Simulation summary

vdW-DF-C09 predicts that monoclinic ordered PbZnSe1.5Te0.5 [C2] (remark: doubtful: it includes the strain energy of another functional's geometry) has a formation energy of -0.34 eV per atom.